1. Nowotny–Juza LiMgAs: LDA computed band gap 1.25 eV
2. Cs2CaCd2S4 (C2/m), -2.4% uniaxial strain along [100]: HISS+SOC computed band gap 3.45 eV